Computed values

Q: What does r2SCAN give for Cd substituting for Ta in monoclinic LaTaO4 [P21/c] (1 in 4) (remark: doubtful)?
A: The M_tot per cell is 1 Bohr magnetons.

Task: estimate the WC result for Co substituting for Ag in AgAlO2 [P63/mmc] (1 in 8).
Answer: M_tot per cell 2 Bohr magnetons and maximum local spin moment 1.902 Bohr magnetons

Task: estimate the PBEsol+SOC result for Mn_In in delafossite InCuO2 (1/7 substitution).
Answer: M_tot per cell 3.963 Bohr magnetons, maximum local spin moment 3.743 Bohr magnetons and largest magnitude of the atomic orbital moment μL 0.016 Bohr magnetons

Task: estimate the TM result for Be_Si in reidite (ZrSiO4) (1/4 substitution).
Answer: M_tot per cell 2.001 Bohr magnetons and maximum local spin moment 0.547 Bohr magnetons

Q: What does optB88-vdW give for Mn_Sn in berndtite (SnS2) [P-3m1] (1/9 substitution)?
A: The M_tot per cell is 2.998 Bohr magnetons and the maximum local spin moment is 2.895 Bohr magnetons.

Task: estimate the optPBE-vdW result for N substituting for O (next to 4 Gd) in Gd2Zr2O7 [Fd-3m] (1 in 28).
Answer: M_tot per cell 55 Bohr magnetons and maximum local spin moment 6.760 Bohr magnetons

Task: estimate the r2SCAN result for Sn_Al (site 1 of 4) in Al2GaAsSb2 [P3m1] (1/16 substitution) (remark: doubtful: the moment doesn't fit the electron count, so bands are partly filled on this k-mesh).
Answer: M_tot per cell 0.556 Bohr magnetons and maximum local spin moment 0.088 Bohr magnetons

Task: estimate the r2SCAN+D3(BJ)-ATM result for Sn_Bi in Cs4Au2AsBi [Amm2] (1/4 substitution).
Answer: M_tot per cell 1 Bohr magnetons and maximum local spin moment 0.193 Bohr magnetons

Q: What does r2SCAN give for V_Fr[0] in LuFrO2 [P63/mmc] (supercell size: 32 atoms) (remark: doubtful: the moment doesn't fit the electron count, so bands are partly filled on this k-mesh)?
A: The M_tot per cell is 0.889 Bohr magnetons and the maximum local spin moment is 0.054 Bohr magnetons.

Q: What does LDA give for P_S (site 4 of 8) in ZnCdS2 [Pm] (1/16 substitution) (remark: doubtful: the moment doesn't fit the electron count, so bands are partly filled on this k-mesh)?
A: The M_tot per cell is 0.556 Bohr magnetons and the maximum local spin moment is 0.254 Bohr magnetons.

Q: What does PBEsol+SOC give for Cr_Ta in M-type TaGdO4 (1/4 substitution) (remark: doubtful)?
A: The M_tot per cell is 28.82 Bohr magnetons, the maximum local spin moment is 6.751 Bohr magnetons and the largest magnitude of the atomic orbital moment μL is 0.015 Bohr magnetons.

Q: What does r2SCAN+D3(BJ)-ATM give for Re_Ga in GaN (2.78% Re doping) (remark: doubtful)?
A: The M_tot per cell is 0.111 Bohr magnetons and the maximum local spin moment is 0.059 Bohr magnetons.

Task: estimate the DD-RSH-CAM result for a vanadium dopant on a Cd site in wurtzite CdSe [P63mc] (1/18 substitution).
Answer: M_tot per cell 3 Bohr magnetons and maximum local spin moment 2.083 Bohr magnetons

Q: What does optB88-vdW give for V_Mn[0] in MnRb3H5 [I4/mcm] (supercell size: 36 atoms) (remark: not the ground state)?
A: The M_tot per cell is 13 Bohr magnetons and the maximum local spin moment is 4.159 Bohr magnetons.

Task: estimate the r2SCAN+D3(BJ) result for V_Sn[0] (4-fold site) in Sn5Pt5Nb4 [I-4] (supercell size: 28 atoms) (remark: doubtful: the moment doesn't fit the electron count, so bands are partly filled on this k-mesh).
Answer: M_tot per cell 1.108 Bohr magnetons and maximum local spin moment 0.156 Bohr magnetons

Task: estimate the PBEsol result for V_Se[0] in RhRb5SeO2 [P4/mmm] (supercell size: 36 atoms).
Answer: M_tot per cell 8 Bohr magnetons and maximum local spin moment 0.935 Bohr magnetons